Calculated properties

| compound | symmetry | functional | result |
|---|---|---|---|
| Y₃Si₂S₈Br | C2/c | r2SCAN | Vzz at the Si nucleus -1.05 ×10²¹ V/m²; Si-site field-gradient asymmetry parameter 0.15; Vzz at the Br nucleus -12.1 ×10²¹ V/m²; Br-site field-gradient asymmetry parameter 0.35; Br quadrupolar coupling magnitude 90.7 MHz; frequency of the uppermost Br NQR line 46.2 MHz |
| K₂PdVSe₄ | Fddd | r²SCAN+rVV10 | Vzz at the K nucleus 1.25 ×10²¹ V/m²; K-site field-gradient asymmetry parameter 0.73; K quadrupolar coupling magnitude 1.82 MHz; frequency of the uppermost K NQR line 0.988 MHz; Vzz at the V nucleus -2.52 ×10²¹ V/m²; V-site field-gradient asymmetry parameter 0.35 |
| CoPd₃O₆ | Cmmm | r²SCAN+U | Vzz at the Co nucleus 8.87 ×10²¹ V/m²; Co-site field-gradient asymmetry parameter 0.06; Co quadrupolar coupling magnitude 90.1 MHz; frequency of the uppermost Co NQR line 19.3 MHz |
| Cs₂Cu₂HgCl₆ | C2/m | r²SCAN+rVV10 | Vzz at the Cs nucleus 1.71 ×10²¹ V/m²; Cs-site field-gradient asymmetry parameter 0.25; Cs quadrupolar coupling magnitude 0.142 MHz; frequency of the uppermost Cs NQR line 0.030 MHz; Vzz at the Cu nucleus 10.9 ×10²¹ V/m²; Cu-site field-gradient asymmetry parameter 0.04 |
| Mg₂NbCo₅B₂ | P4/mbm | r2SCAN | Vzz at the Mg nucleus 0.27 ×10²¹ V/m²; Mg-site field-gradient asymmetry parameter 0.32; Mg quadrupolar coupling magnitude 1.31 MHz; frequency of the uppermost Mg NQR line 0.384 MHz; Vzz at the Nb nucleus -3.20 ×10²¹ V/m²; Nb-site field-gradient asymmetry parameter 0.07 |
| ZrRhIn5 | P4/mmm | r2SCAN | Vzz at the Zr nucleus -3.03 ×10²¹ V/m²; Zr-site field-gradient asymmetry parameter 0.00; Zr quadrupolar coupling magnitude 12.9 MHz; frequency of the uppermost Zr NQR line 3.87 MHz; Vzz at the Rh nucleus 0.51 ×10²¹ V/m²; Rh-site field-gradient asymmetry parameter 0.00 |
| YCoRu₂Ga₄ | R3̄m | r2SCAN | Vzz at the Y nucleus -0.68 ×10²¹ V/m²; Y-site field-gradient asymmetry parameter 0.02; Vzz at the Co nucleus -2.01 ×10²¹ V/m²; Co-site field-gradient asymmetry parameter 0.03; Co quadrupolar coupling magnitude 20.4 MHz; frequency of the uppermost Co NQR line 4.36 MHz |
| Ag2GeBr4 | Fdd2 | r²SCAN+rVV10 | Vzz at the Ag nucleus 0.87 ×10²¹ V/m²; Ag-site field-gradient asymmetry parameter 0.56; Vzz at the Ge nucleus 1.98 ×10²¹ V/m²; Ge-site field-gradient asymmetry parameter 0.58; Ge quadrupolar coupling magnitude 9.37 MHz; frequency of the uppermost Ge NQR line 1.52 MHz |
| LiRu₂O₄ | Pnma | r2SCAN | Vzz at the Li nucleus 0.21 ×10²¹ V/m²; Li-site field-gradient asymmetry parameter 0.34; Li quadrupolar coupling magnitude 0.204 MHz; frequency of the uppermost Li NQR line 0.104 MHz |
| Na₆BiF₁₂ | P1̄ | r2SCAN | Vzz at the Bi nucleus -11.4 ×10²¹ V/m²; Bi-site field-gradient asymmetry parameter 0.95; Bi quadrupolar coupling magnitude 117 MHz; frequency of the uppermost Bi NQR line 17.9 MHz |
| Ta₈Rh | I4/mmm | r2SCAN | Vzz at the Rh nucleus 9.95 ×10²¹ V/m²; Rh-site field-gradient asymmetry parameter 0.00 |
| C15H11Br2MnN3 | C2/c | r²SCAN+rVV10 | Vzz at the Mn nucleus 3.78 ×10²¹ V/m²; Mn-site field-gradient asymmetry parameter 0.55; Mn quadrupolar coupling magnitude 30.1 MHz; frequency of the uppermost Mn NQR line 8.59 MHz; Vzz at the Br nucleus 13.9 ×10²¹ V/m²; Br-site field-gradient asymmetry parameter 0.20 |